Simulation summary

* reaction Ni(acac)2(g) + AlI3(g) + 5/2 H2(g) → NiAl(s) + 2 CH3CCC(CH3)O(g) + 2 H2O(g) + 3 HI(g), acac: acetylacetonate: rev-vdW-DF2 (remark: this method missed its lab check, putting depositions too far uphill) electronic reaction energy 5.18 eV, reaction free energy with each gas at 1 bar (200 °C) 2.59 eV, reaction free energy with each gas at 1 bar (300 °C) 2.07 eV, reaction free energy with each gas at 1 bar (400 °C) 1.56 eV
* interstitial Ba in amorphous InGaZnO4, q = +2, average of the lowest-energy sites of the cells: r2SCAN (remark: a learned potential made the glass) Bader charge of Ba 1.60 e, net spin moment 0 μB
* W(110), with half a layer of O in threefold hollows (2×1), etch step *W + *OH + HF(g) → *W-F + H2O(g) (HF turning OH into H2O; once the site has reacted with 1 HF), 1.13 nm² cell: r²SCAN+rVV10 Bader charge of the reacting O atom at the transition state -1.20 e, Bader charge of the reacting F atom at the transition state -0.76 e, Bader charge of the reacting H atom at the transition state 0.75 e
* gas-phase reaction HfF(NMe2)3 → HfF(NMe2)2 + NMe2: a collision-limit estimate on PBE0-D3(BJ) (remark: not checked against measurements) log10 of an upper bound on the high-pressure rate constant in s⁻¹ (200 °C) -21.1, log10 of an upper bound on the high-pressure rate constant in s⁻¹ (300 °C) -14.0, log10 of an upper bound on the high-pressure rate constant in s⁻¹ (400 °C) -9.0
* silicon (Fd-3m, #227), ordered alloy with Bi substituting for 1 of 16 Si atoms, F-43m Si15Bi cell, zero net charge, (111)[11-2] shear deformation with all other strains free to relax: r2SCAN strain normal to the plane (at 1.4% shear strain) 0.0 %, strain normal to the plane (at 3.5% shear strain) 0.1 %, strain normal to the plane (at 7% shear strain) 0.3 %, strain normal to the plane (at 10.5% shear strain) 0.6 %, strain normal to the plane (at 14% shear strain) 0.7 %, strain normal to the plane (at 17.5% shear strain) 0.8 %
* TiO2 (anatase, 8 f.u.) with Al on 1 of the Ti sites and Cl on 1 of the O sites, space group P1, fully optimized lattice, most stable atomic arrangement found: r²SCAN+rVV10 (remark: not checked against measurements) effective coordination number of Al 5.2, largest displacement of Al from its ideal site 0.20 Å, largest displacement of O from its ideal site 0.27 Å, largest displacement of Cl from its ideal site 0.62 Å
* amorphous In-Ga-Zn oxide (In:Ga:Zn = 5:1:3), In atom (bonded to 5 O; to 6 O without the defect; 2.62 Å from the defect) at an O vacancy (charge 0; the missing O was bonded to 2 In and 2 Zn; nearest metals In at 1.4 Å, Zn at 1.8 Å, Zn at 2.6 Å, In at 2.6 Å and Zn at 3.1 Å): LAK on r²SCAN geometries (remark: such values missed their lab check, which had only other elements; a learned potential made the glass) quadrupole coupling C_Q of ¹¹⁵In 171 MHz
* HfO2 (Pca21), F on O's site, charge 0, spin 1/2, on the O site with 3 Hf at a mean 2.10 Å, about C1 symmetry, nucleus: O with 3 Hf at 2.03 to 2.17 Å, 2.17 Å from the atom with the most spin: PBEsol on HSE06 geometries (remark: this charge is never the stable one; the electron may be partly the host's own) isotropic ¹⁷O hyperfine coupling a -10.1 MHz, axial ¹⁷O hyperfine coupling b (A∥ = a + 2b) -4.78 MHz, quadrupole coupling eQVzz/h of ¹⁷O 1.60 MHz, net spin on the atom (in its Voronoi cell) 0.064 electrons
* the reaction CF3CO* → CF2CO* + F* on Ir(211): rev-vdW-DF2 C-F distance in the transition state (breaking bond) 2.07 Å, magnitude of the transition state's imaginary frequency (rigid slab) 288 cm-1, net Bader charge on the adsorbate in the transition state -0.65 e, zero-point correction to the forward barrier -0.07 eV
* As in place of one Si atom in the top plane of the Si-terminated CoSi2(111) surface: rev-vdW-DF2 (remark: this method missed its lab check on pure metals; the thin clean slab is slightly more stable with its upper planes slid) substitution energy (As taken from gaseous AsH3 minus 3/2 H2, Si returned to solid Si) -1.33 eV, segregation energy (from the like site 6.1 Å deep, negative if this site is favored) -1.29 eV
* orthorhombic Hf0.5Zr0.5O2 between TiN(111) electrodes with 5.6 more O per nm², added F atom (bonded to 1 Zr at 2.24 Å and 3 Ti at 2.26 to 2.42 Å; 1.3 Å outside the electrode's outer plane that the polarization points away from) at F on O's site (1.3 Å outside the electrode's outer plane that the polarization points away from) in a stack: PBEsol ΔSCF on r²SCAN geometries (remark: atoms' shifts narrowly missed their lab check; one small model of the interface; the oxide has a head-to-head domain wall; the oxide's binding energies are probably too high) core-level F 1s binding energy (from the Fermi level, calibrated to one measured line) 686.56 eV
* β-silicon nitride (P63/m, #176), point defect Sb_N, N site type: 3 × Si at mean 1.74 Å, spin polarization 0 μB at q = 0 and 1 μB at q = -1: DD-r²SCAN (remark: it has rearranged away from the named sites; one charge is never the lowest (negative U); such values missed their lab check) emission width at 0 K (hole capture at charge -1) 0.74 eV
* non-crystalline In-Ga oxide of metal composition In:Ga = 3:1, O atom (bonded to 3 In and 1 Ga at 1.98 to 2.26 Å), pristine, quenched model 4: r²SCAN with semicore states (remark: such values missed their lab check; a learned potential made the glass) quadrupole coupling C_Q of ¹⁷O 2.12 MHz
* reaction N2* → 2 N* on Si-terminated MnP-type RhSi(011) (axes b < a < c): harmonic transition-state theory on r²SCAN+rVV10//rev-vdW-DF2 (remark: the same calculation in rev-vdW-DF2 missed its lab check on barriers; a much lower path may exist) log10 of the forward rate constant in s⁻¹ (200 °C) -24.2, log10 of the forward rate constant in s⁻¹ (300 °C) -18.4, log10 of the forward rate constant in s⁻¹ (400 °C) -14.3, log10 of the backward rate constant in s⁻¹ (300 °C, per site at unit coverages) -1.2, log10 of the reaction probability per collision from the gas (300 °C) -30.5
* IGZO (P2/m, #10), (Sn_Ga + N_O) complex, Ga and Zn ordered in rows, charge +1, spin 1/2, on the O site with 2 Ga and 2 Zn at a mean 2.03 Å, about C1 symmetry, nucleus: Zn with 4 O at 1.93 to 2.04 Å, 2.52 Å from the atom with the most spin: HSE06 (remark: the isotropic part lacks core polarization) isotropic ⁶⁷Zn hyperfine coupling a -18.5 MHz, axial ⁶⁷Zn hyperfine coupling b (A∥ = a + 2b) 2.37 MHz
* wurtzite GaN (P63mc), Si on Ga's site next to a vacancy of Ga, charge 0, spin 1, about C1 symmetry, nucleus: N with 3 Ga at 1.92 to 1.93 Å, with the most spin: PBEsol on HSE06 geometries (remark: the ground state is unsure) isotropic ¹⁴N hyperfine coupling a 11.9 MHz, axial ¹⁴N hyperfine coupling b (A∥ = a + 2b) 14.8 MHz, quadrupole coupling eQVzz/h of ¹⁴N 2.55 MHz, net spin on the atom (in its Voronoi cell) 0.658 electrons